First-principles data

Q: What does transition-state theory on rev-vdW-DF2//r2SCAN+rVV10 give for the reaction O-H* + Zr(NMe2)4 → O-Zr(NMe2)3* + HNMe2 (with further changes of bonds; Zr(NMe2)4 = tetrakis(dimethylamido)zirconium) on amorphous SiO2 with 4.1 OH per nm² (1.45 nm² cell, gas at 10 Pa) (remark: not checked against measurements; an upper limit; one patch of a glass that a learned potential made; other bonds change too; the slab has a lower form)?
A: The Arrhenius activation energy for desorption of the gaseous product at 250 °C is 1.01 eV and the log10 of the rate coefficient for desorption of the gaseous product in s⁻¹ at 250 °C is 7.7.

Q: What does r²SCAN give for ruthenium interstitial migration in tantalum (Ta) [Im-3m, #229] (remark: not checked against measurements; a lower path may be missing)?
A: The solution energy at the highest saddle point, relative to bulk Ru is 3.25 eV.

Task: estimate the LAK on r2SCAN geometries result for an O atom (bonded to 3 In and 1 Ga; 3.95 Å from the defect) at interstitial H (charge -1; as H on metal; nearest metals In at 1.8 Å, In at 1.9 Å, Ga at 2.8 Å, Ga at 3.2 Å and In at 3.5 Å) in indium gallium oxide (amorphous, 3 In per 1 Ga) (remark: such values missed their lab check; a learned potential made the glass; usually not the lowest form at this charge).
Answer: ¹⁷O quadrupole coupling C_Q (eQV_zz/h) 2.42 MHz

Q: What does rev-vdW-DF2 give for TiF4 on the bare NiAl(110) surface (molecular adsorption, coverage 1.08 nm⁻²) (remark: the same calculation in r2SCAN+rVV10 missed its lab check)?
A: The Ead (negative values indicate attraction to the surface) is -1.20 eV.

Q: What does transition-state theory on r2SCAN+rVV10 give for one NH3 molecule in vitreous Si4O5N2 (at one cell's bottleneck, in a ring of 7 Si, 2 N and 5 O atoms, centred 1.79 Å from the nearest atom of the undisturbed glass, closest contact N to Si 1.80 Å) (remark: not checked against measurements; a learned potential made the glass; bonds of the glass change; may hold only below about 10^-3 Pa; uncertain by an order of magnitude or more; a real film may be far more permeable)?
A: The log₁₀ gas permeability in mol·m/(m²·s·Pa), that cell, dilute limit, 25 °C is -35.9.

Task: estimate the r²SCAN result for the v_Sc-N_O complex in C-type scandium oxide (charge +2, C1 symmetry, local vibrational mode: the 2nd highest of 3, an asymmetric O-N-O stretch).
Answer: mode kinetic energy fraction on the defect N 0.63, normalized kinetic energy distribution (KED) weight in the mode for a neighboring O atom 1.27 Å away from the defect's N 0.27, normalized kinetic energy distribution (KED) weight in the mode for a neighboring O atom 1.26 Å away from the defect's N 0.09 and vibration angle of the defect's N atom from a ⟨110⟩ direction 9 °

Q: What does PBEsol on r2SCAN+rVV10 geometries give for a freestanding (110)-oriented Hf0.5Zr0.5O2 thin film 8 cation layers thick, cut from the ferroelectric orthorhombic Pca2_1 phase ([001] polar axis, Hf and Zr on alternating atomic planes, HCl adsorbed on both surfaces at 3 per 37 Å² each) (remark: not checked against measurements; sensitive to the arrangement of H)?
A: The abs. face-to-face vacuum-level offset is 0.01 eV.

Task: estimate the B2GP-PLYP-D3(BJ)//ωB97X-D3(BJ) result for gaseous Ni(CO)2(OH2) (name: aquadicarbonylnickel) (remark: not checked against measurements; the double hybrid and the other functionals disagree; spin-contaminated).
Answer: adiabatic electron affinity (optimised anion fragmented but still loosely held together) -1.68 eV and VDE of the anionic complex of weakly interacting fragments -0.65 eV

Q: What does dielectric-dependent range-separated hybrid r2SCAN give for Sn_S defect in a free-standing 1T-HfS2 monolayer (remark: a charge is only barely stable; such values missed their lab check)?
A: The trap level Et − Ev (-/2-) is 3.02 eV, the trap depth Ec − Et (-/2-) is 0.04 eV and the absolute (-1/-2) transition level (vacuum level = 0) is -4.48 eV.

Task: estimate the PBEsol result for randomly distributed C_Si substitutional defects in nickel disilicide (NiSi2) [Fm-3m, #225] (12.1 defects per 100 lattice sites, i.e. 18% of the Si sublattice) (remark: the lattice partly rebuilt itself on relaxing; a cell changed shape, which a film might not allow; not fully relaxed).
Answer: electronic density of states at the Fermi energy, N(EF) 0.29 states/(eV atom)

Q: What does HSE06 give for the Si_i defect in ordered In0.75Al0.25As [P-43m, #215] (alloy with ordered site occupancies) (remark: a charge may not be stable; a lower state may be missing; the guest may have taken a host atom's site; spin-orbit coupling matters here, and is left out; this method missed its lab check)?
A: The trap level Et − Ev (4+/2+) is 0.20 eV and the trap depth Ec − Et (4+/2+) is 0.84 eV.

Q: What does scalar-relativistic PBE0 give for an isolated pair of neutral Ga and Te atoms (lowest electronic state found, relative to the separate atoms) (remark: not checked against measurements)?
A: The interaction energy at a separation of 0.3 Å is 9719.6 eV, the interaction energy at a separation of 0.35 Å is 6547.2 eV, the interaction energy at a separation of 0.45 Å is 3264.2 eV, the interaction energy at a separation of 0.5 Å is 2332.8 eV, the interaction energy at a separation of 0.6 Å is 1290.1 eV and the interaction energy at a separation of 0.7 Å is 768.2 eV.

Task: estimate the r²SCAN result for C on Si's site next to P on Si's site in beta-Si3N4 [P63/m] (charge -3, C1 symmetry, local vibrational mode: the 3rd highest of 5 found about its light atoms, in a phonon gap) (remark: the defect has a further local mode, which wasn't calculated; further local modes may be missing).
Answer: normalized kinetic energy distribution (KED) weight in the mode for a neighboring N atom 1.54 Å away from the defect's C 0.15, mode kinetic energy fraction on the defect C 0.14, normalized kinetic energy distribution (KED) weight in the mode for a neighboring N atom 1.50 Å away from the defect's C 0.13, kinetic energy fraction of the mode localized on a Si neighbor at 1.91 Å from the defect C 0.13, mode KE fraction on one nearby Si 0.04 and normalized kinetic energy distribution (KED) weight in the mode for a neighboring N atom 1.71 Å away from the defect's P 0.04

Task: estimate the rev-vdW-DF2 result for SiClI3(ads) → SiI3(ads) + Cl(ads) on Si-terminated Mo3Si(110) (remark: not checked against measurements).
Answer: surface reaction energy ΔE, each adsorbate in its own cell -0.23 eV

Q: What does harmonic transition-state theory on RPBE//rev-vdW-DF2 give for the reaction Al(MeCp)I2* → Al(MeCp)I* + I* on Al/Sc-terminated Al3Sc(111) (remark: an adsorbate has partly split)?
A: The common logarithm of the rate constant of the back reaction in s⁻¹ per site, at 300 °C and unit coverages is 7.9.

Task: estimate the ωB97M-V//ωB97X-D3(BJ) result for the gas-phase ion-pair formation e⁻ + BMe(NH2) → B(NH2)⁺ + CH3⁻ + e⁻ (remark: not checked against measurements).
Answer: 0 K thermochemical limit for the reaction 11.83 eV

Q: What does r2SCAN+rVV10 give for Hf0.5Zr0.5O2 in the monoclinic P21/c phase with cation-site fractions of 3.12% Y and 3.12% Ga and a compensating O-site vacancy fraction of 1.56% (fully relaxed, single Hf15Zr15YGaO63 SQS) (remark: not checked against measurements)?
A: The minimum pseudocubic lattice parameter is 5.120 Å, the intermediate axis length of the pseudocubic unit cell is 5.199 Å and the largest of the three pseudocubic cell lengths is 5.286 Å.

Q: What does ωB97M-V//ωB97X-D3(BJ) give for the breakup of the free negative ion OsOCl2⁻ into OsCl2 and O⁻ fragments (remark: not checked against measurements; unsure, as CCSD(T) disagrees)?
A: The ΔE of dissociation at 0 K is 6.34 eV.

Q: What does r2SCAN+rVV10 give for an MFM capacitor at V = 0 (film: Pca21 ZrO2 (111), both electrodes: WN (0001) with N termination) (6 cation planes thick, NiAs-type WN strained to fit the film, abrupt single-domain model, polarization counted from cubic fluorite, at the interface that the polarization points away from) (remark: not checked against measurements; an electrode reconstructed)?
A: The areal density of Zr(film)–W(electrode) contacts is 4.4 per nm², the minimum d(Zr–W) across the interface (film Zr, electrode W) is 3.75 Å and the average Zr(film)–W(electrode) bond length is 3.84 Å.

Q: What does PW6B95-D3(BJ)//ωB97X-D3(BJ) give for the reactant-side complex on the gas-phase abstraction pathway from Nb(CH3O)5 + H to Nb(CH3O)4(HCHO) + H2 (in the doublet electronic state) (remark: not checked against measurements)?
A: The relative enthalpy at 298 K (vs. separated reactants) is -1.7 kJ/mol.

Task: estimate the rev-vdW-DF2//PBE0-D3(BJ) result for the gas-phase reaction IrO2 → IrO + O (remark: not checked against measurements; spin-orbit coupling is treated only roughly).
Answer: heat of reaction, ΔH, at 298 K 615.8 kJ/mol

Task: estimate the rev-vdW-DF2//r2SCAN+rVV10 result for the reaction O-H* + MoCl5 → O-MoCl4* + HCl at a full inhibitor layer of aniline (bound by aniline + OH* → C6H6N* + H2O; 4.5 per nm²) on a-Al2O3 (7.2 OH/nm²) (in-plane cell area 1.11 nm²) (remark: not checked against measurements; from a constrained structure, not a true saddle; one patch of a glass that a learned potential made; the slab has a lower form).
Answer: transition-state level, with the zero of energy at the separated reactants 3.82 eV, energy barrier with respect to the adsorbed state 4.38 eV and change in transition-state energy on inhibition, inhibited minus uninhibited, most favourable site on each surface 4.83 eV

Q: What does r²SCAN give for Pca2₁ Hf0.5Zr0.5O2 with 6.25% Sc on cation sites, compensated by vacancies on 1.56% of O sites (biaxially strained (-3%) (001) film, single Hf15Zr15Sc2O63 SQS, coherent polarization reversal, O-crossing path through Pbcm (cation planes traversed)) (remark: not checked against measurements)?
A: The ferroelectric switching barrier is 116.3 meV per formula unit, the relative energy of the reversed state (initial state = 0, dopants not redistributed) is 2.4 meV per formula unit and the spontaneous polarization Ps (half the switched charge along c) is 65.9 μC/cm².

Task: estimate the r2SCAN-D4//ωB97X-D3(BJ) result for the gas-phase dissociation Sn(tBu)(NMe2)2 → Sn(tBu)(NMe2) + NMe2 (remark: not checked against measurements).
Answer: BDE at 0 K 1.19 eV

Task: estimate the HSE06 on r2SCAN geometries (VASP) result for aluminum occupying the silicon site at a triple Shockley fault with (5,3) stacking on the (0001) plane of silicon carbide (SiC) [P6_3mc, #186] (4H stacking, Zhdanov indices ordered towards the Si face, total charge -1 e) (remark: not checked against measurements; uncertain by about 0.01 eV from the potential step across the fault).
Answer: segregation energy (on the site nearest the fault plane, negative if bound, from the bulk's hexagonal site, from the side of the polar fault on which the guest's energy is lower) 0.134 eV and segregation energy (on the lowest site near the fault, negative if bound, from the bulk's hexagonal site, from the side of the polar fault on which the guest's energy is lower) 0.065 eV

Task: estimate the one-shot HSE06 on r2SCAN+rVV10 orbitals and geometries result for a free-standing α-Ga2O3(11-20) thin film (corundum, R-3c, 3 cation layers) (hkl relative to a 5.0 Å × 5.0 Å × 13.4 Å cell, unpassivated) (remark: this method missed its lab check; it may have no barrier to the lower form; only metastable; the k-mesh can miss a band edge).
Answer: depth of the bulk valence band maximum below the average of the two surface vacuum levels 9.45 eV

Q: What does LAK on r2SCAN geometries give for an O atom (bonded to 1 In, 1 Ga and 2 Zn at 1.95 to 2.10 Å) in amorphous InGaZnO4 (defect-free, quenched sample 1) (remark: such values missed their lab check; a learned potential made the glass)?
A: The ¹⁷O quadrupole coupling C_Q (eQV_zz/h) is -1.62 MHz.

Task: estimate the r2SCAN molecular dynamics result for one impact of a neutral 25 eV Ar atom on Si(100)-(2×1), with one Cl on each dimer atom (incident along the normal, on a line that passes 0.51 Å from Cl 1.9 Å above the top and 0.27 Å from Si at the top, slab at 0 K, depths below the host's highest atom, negative above it) (remark: one trajectory, not a mean).
Answer: nearest-neighbor distance dNN of the projectile at 45.9 fs 2.81 Å, nearest-neighbor distance dNN of the projectile at 63.7 fs 2.45 Å, nearest-neighbor distance dNN of the projectile at 87.9 fs 2.86 Å, nearest-neighbor distance dNN of the projectile at 116 fs 2.75 Å, nearest-neighbor distance dNN of the projectile at 200 fs 3.55 Å and nearest-neighbor distance dNN of the projectile at 242 fs 3.91 Å

Q: What does HSE06 give for a substitutional chlorine impurity (Cl_O) in amorphous In-Ga-Zn-O of composition In:Ga:Zn = 3:1:1 (in place of an O atom that had three In neighbors at 2.06, 2.06 and 2.17 Å, Fermi level at the bottom of the conduction band, with 1/2 Cl2 and 1/2 O2 as references) (remark: a learned potential made the glass; not checked against measurements; one site in one model; includes a lasting rearrangement of the glass)?
A: The formation energy in charge state -1 is 2.16 eV.

Task: estimate the PBE0-D3(BJ)/SMD//B3LYP-D4 with no outer waters result for the aqueous-phase ligand substitution [Pb(H2O)6]²⁺ + C5H7O2⁻ → [Pb(C5H7O2)(H2O)3]⁺ + 3 H2O (ligand, in any protonation state: acetylacetonate) (remark: the same calculation in ωB97M-V/SMD missed its lab check; the method's mean absolute error on like measurements is 8.8 log units).
Answer: decadic logarithm of the complexation constant at 25 °C 14.1

Q: What does PBEsol give for Pca2₁ HfO2 with 3.12% Ca on cation sites, compensated by vacancies on 1.56% of O sites (stress-free, one Hf31CaO63 SQS, monodomain, 1 = long axis, 3 = polarization direction with fluorite as the nonpolar reference) (remark: not checked against measurements)?
A: The C11 is 376 GPa, the C22 is 382 GPa, the C33 is 380 GPa, the C23 is 128 GPa, the C13 is 118 GPa and the C12 is 149 GPa.

Q: What does TASK give for extra O atom at an interstitial site near the amorphous SiO2/amorphous InGaZnO4 interface (2.9 Å into the amorphous InGaZnO4 from interface 2, bonded to 2 O + 1 Zn at charge +2, bonded to 1 In + 1 Si + 2 Zn at charge -2) (remark: one site in one model; a metastable level in HSE06; the glass itself may hold the carrier; includes a wider rearrangement of the stack; not converged with the cell's size; an unsure charge correction; its depth differs with its charge; the same calculation in HSE06 missed its lab check)?
A: The defect level (-1/-2) above EV of a-InGaZnO4 is 0.58 eV.